An O atom (neighbours In at 2.08 Å (which has 6 O), In at 2.12 Å (5 O), In at 2.22 Å (6 O)) in low-density amorphous structure of InGaZnO4 at 5.53 grams per cubic centimetre (defect-free, quenched sample 5, 1 eV broadening, energy scale calibrated to ZnO's measured peak) was studied in r2SCAN with a full core hole (remark: such values missed their lab check; a learned potential made the glass), where its onset of the O K-edge absorption (where the cross-section reaches 0.25 Mb) equals 531.18 eV, its centroid of the O K-edge absorption (over 528 to 548 eV) equals 538.21 eV, its peak energy of the O K-edge absorption (1st of 3 peaks) equals 532.8 eV, its peak energy of the O K-edge absorption (2nd of 3 peaks) equals 540.5 eV and its peak energy of the O K-edge absorption (3rd of 3 peaks) equals 544.5 eV.